First-principles data

With harmonic transition-state theory on RPBE//rev-vdW-DF2, we obtain for the reaction Al(CH3)2Cl* + TiF4* → Al(CH3)2ClF* + TiF3* on the Al-terminated Al3Ti(110) surface (remark: an adsorbate has partly split; only an estimate, as no saddle converged) a common logarithm of the rate constant of the forward reaction in s⁻¹ per site, at 200 °C and unit coverages of 0.4, a common logarithm of the rate constant of the forward reaction in s⁻¹ per site, at 300 °C and unit coverages of 2.4 and a common logarithm of the rate constant of the forward reaction in s⁻¹ per site, at 400 °C and unit coverages of 3.8. Calculations on the reaction Mo((CH3)3CN)2(N(CH3)2)2* → Mo((CH3)3CN)2(N(CH3)2)* + N(CH3)2* on Mo(110) precovered with 1.1 (CH3)3CN per nm² (1.75 nm² cell) with harmonic transition-state theory on RPBE//rev-vdW-DF2 (remark: an adsorbed state may be short-lived; the barrier may be far too high, as the top wasn't joined to the reactant; no saddle, as the path falls straight to the products; may be too fast, as any rise to the separated fragments isn't counted; the reactant is unbound in this method, so this means little) yield a log₁₀ of the forward rate constant kf (s⁻¹) at 200 °C of 12.4, a log₁₀ of the forward rate constant kf (s⁻¹) at 300 °C of 12.7 and a log₁₀ of the forward rate constant kf (s⁻¹) at 400 °C of 12.9. With harmonic transition-state theory on r2SCAN+rVV10//rev-vdW-DF2, we obtain for the reaction cyclo[C(CH2CH3)CH2CH2CHCH]* → EtCpH* + H* on Si-terminated IrSi(011) (axes b < a < c) (EtCpH: 1-ethylcyclopentadiene) (remark: the same calculation in rev-vdW-DF2 missed its lab check on barriers) a log₁₀ of the forward rate constant kf (s⁻¹) at 200 °C of 3.3, a log₁₀ of the forward rate constant kf (s⁻¹) at 300 °C of 5.0, a log₁₀ of the forward rate constant kf (s⁻¹) at 400 °C of 6.2 and a log10(k_rev/s⁻¹) at 300 °C, per site at unit coverages of 3.0. With harmonic transition-state theory on rev-vdW-DF2, we obtain for the reaction cyclo[C(CH3)(SiH2)CHCHCHCH]* → (MeCp)* + SiH2* on Sc/Si-terminated ScSi(010) (axes c < a < b) (remark: this method missed its lab check on barriers; the program warned about an electronic state) a log₁₀ of the forward rate constant kf (s⁻¹) at 200 °C of 9.4, a log₁₀ of the forward rate constant kf (s⁻¹) at 300 °C of 10.1, a log₁₀ of the forward rate constant kf (s⁻¹) at 400 °C of 10.6 and a log10(k_rev/s⁻¹) at 300 °C, per site at unit coverages of -1.2. Calculations on CH3CHCHC* → CH2CHCHC* + H* on Al/Sc-terminated Al3Sc(111) with harmonic transition-state theory on RPBE//rev-vdW-DF2 yield a log₁₀ of the forward rate constant kf (s⁻¹) at 200 °C of 2.7, a log₁₀ of the forward rate constant kf (s⁻¹) at 300 °C of 4.4, a log₁₀ of the forward rate constant kf (s⁻¹) at 400 °C of 5.6 and a log10(k_rev/s⁻¹) at 300 °C, per site at unit coverages of 5.7. Calculations on HCN* → CH* + N* on Al/Ni-terminated NiAl(110) with harmonic transition-state theory on RPBE//rev-vdW-DF2 yield a log₁₀ of the forward rate constant kf (s⁻¹) at 200 °C of -0.8, a log₁₀ of the forward rate constant kf (s⁻¹) at 300 °C of 1.6, a log₁₀ of the forward rate constant kf (s⁻¹) at 400 °C of 3.3, a log10(k_rev/s⁻¹) at 300 °C, per site at unit coverages of 1.1 and a log10 of the reactive sticking probability at 300 °C of -12.0. With harmonic transition-state theory on r2SCAN+rVV10//rev-vdW-DF2, we obtain for the reaction CH2CH* → C2H2* + H* on Ru(10-11) (remark: the same calculation in rev-vdW-DF2 missed its lab check on barriers) a log₁₀ of the forward rate constant kf (s⁻¹) at 200 °C of 12.9, a log₁₀ of the forward rate constant kf (s⁻¹) at 300 °C of 12.9, a log₁₀ of the forward rate constant kf (s⁻¹) at 400 °C of 12.9 and a log10(k_rev/s⁻¹) at 300 °C, per site at unit coverages of 5.3. With harmonic transition-state theory on optB88-vdW//rev-vdW-DF2, we obtain for the elementary step cyclo[CCH(O)CH2CH2CCHCH2CH2]* → cyclo[CCH(O)CH2CH2CCHCH2CH]* + H* on the Rh(111) surface (remark: the same calculation in rev-vdW-DF2 missed its lab check on barriers) a log₁₀ of the forward rate constant kf (s⁻¹) at 200 °C of 10.4, a log₁₀ of the forward rate constant kf (s⁻¹) at 300 °C of 10.9, a log₁₀ of the forward rate constant kf (s⁻¹) at 400 °C of 11.3 and a log10(k_rev/s⁻¹) at 300 °C, per site at unit coverages of 6.9. Calculations on the reaction Ti(CH3)Cp2* → TiCp2* + CH3* on Si-terminated C54-TiSi2(111) with harmonic transition-state theory on optB88-vdW//rev-vdW-DF2 (remark: the same calculation in rev-vdW-DF2 missed its lab check on barriers; no saddle, as the path falls straight to the products) yield a log₁₀ of the forward rate constant kf (s⁻¹) at 200 °C of 8.5, a log₁₀ of the forward rate constant kf (s⁻¹) at 300 °C of 9.1, a log₁₀ of the forward rate constant kf (s⁻¹) at 400 °C of 9.5 and a log10(k_rev/s⁻¹) at 300 °C, per site at unit coverages of 7.7. Calculations on the reaction Ir(cyclo[CH2CHCHCHCHCH])(EtCp)* → Ir(EtCp)* + cyclo[CH2CHCHCHCHCH]* on Ir(111) with harmonic transition-state theory on rev-vdW-DF2 (remark: this method missed its lab check on barriers) yield a log₁₀ of the forward rate constant kf (s⁻¹) at 200 °C of 6.9, a log₁₀ of the forward rate constant kf (s⁻¹) at 300 °C of 7.9, a log₁₀ of the forward rate constant kf (s⁻¹) at 400 °C of 8.7 and a log10(k_rev/s⁻¹) at 300 °C, per site at unit coverages of -1.1. Calculations on the transfer of one hydrogen atom from adsorbed MoO2(NH)Cl to the Mo/N-terminated β-Mo2N(001) surface to leave adsorbed MoO2NCl with harmonic transition-state theory on optB88-vdW//rev-vdW-DF2 (remark: the same calculation in rev-vdW-DF2 missed its lab check on barriers; the program warned about an electronic state) yield a log₁₀ of the forward rate constant kf (s⁻¹) at 200 °C of -0.1, a log₁₀ of the forward rate constant kf (s⁻¹) at 300 °C of 2.2 and a log₁₀ of the forward rate constant kf (s⁻¹) at 400 °C of 3.9. Calculations on loss of one Cl atom from adsorbed SiH2Cl2 to the surface, forming SiH2Cl* and Cl*, on Si-terminated NiSi2(111) with harmonic transition-state theory on optB88-vdW//rev-vdW-DF2 (remark: the same calculation in rev-vdW-DF2 missed its lab check on barriers) yield a log₁₀ of the forward rate constant kf (s⁻¹) at 200 °C of 6.0, a log₁₀ of the forward rate constant kf (s⁻¹) at 300 °C of 7.1, a log₁₀ of the forward rate constant kf (s⁻¹) at 400 °C of 7.8, a log10(k_rev/s⁻¹) at 300 °C, per site at unit coverages of -0.2 and a log10 of the reactive sticking probability at 300 °C of -5.1. Calculations on loss of one H atom from adsorbed Nb(CH3) to the surface, forming Nb(CH2)* and H*, on Si-terminated NbSi2(10-12) with harmonic transition-state theory on rev-vdW-DF2 (remark: this method missed its lab check on barriers; the barrier may be too low, as DFT didn't follow the whole path) yield a log₁₀ of the forward rate constant kf (s⁻¹) at 200 °C of 0.7, a log₁₀ of the forward rate constant kf (s⁻¹) at 300 °C of 2.5, a log₁₀ of the forward rate constant kf (s⁻¹) at 400 °C of 3.8 and a log10(k_rev/s⁻¹) at 300 °C, per site at unit coverages of 3.5. Calculations on the Langmuir–Hinshelwood step CuCl(ad) + Al(N(CH3)2)2(ad) → Cu(ad) + Al(N(CH3)2)2Cl(ad) on Al-terminated θ-CuAl2(001) with harmonic transition-state theory on optB88-vdW//rev-vdW-DF2 (remark: the same calculation in rev-vdW-DF2 missed its lab check on barriers; the barrier may be too low, as DFT didn't follow the whole path) yield a common logarithm of the rate constant of the forward reaction in s⁻¹ per site, at 200 °C and unit coverages of 7.2, a common logarithm of the rate constant of the forward reaction in s⁻¹ per site, at 300 °C and unit coverages of 8.4 and a common logarithm of the rate constant of the forward reaction in s⁻¹ per site, at 400 °C and unit coverages of 9.2. With harmonic transition-state theory on optB88-vdW//rev-vdW-DF2, we obtain for loss of one H atom from adsorbed PH3 to the surface, forming PH2* and H*, on Si-terminated MoSi2(112) in the tetragonal phase (remark: the same calculation in rev-vdW-DF2 missed its lab check on barriers; the saddle has no imaginary mode on a rigid slab) a log₁₀ of the forward rate constant kf (s⁻¹) at 200 °C of 9.3, a log₁₀ of the forward rate constant kf (s⁻¹) at 300 °C of 9.6, a log₁₀ of the forward rate constant kf (s⁻¹) at 400 °C of 9.8, a log10(k_rev/s⁻¹) at 300 °C, per site at unit coverages of 1.7 and a log10 of the reactive sticking probability at 300 °C of -1.0. With harmonic transition-state theory on RPBE//rev-vdW-DF2, we obtain for SiHCH2CHCH2(ads) → SiCH2CHCH2(ads) + H(ads) on Si-terminated PtSi(011) (axes b < a < c) a log₁₀ of the forward rate constant kf (s⁻¹) at 200 °C of 7.0, a log₁₀ of the forward rate constant kf (s⁻¹) at 300 °C of 8.0, a log₁₀ of the forward rate constant kf (s⁻¹) at 400 °C of 8.8 and a log10(k_rev/s⁻¹) at 300 °C, per site at unit coverages of 4.4.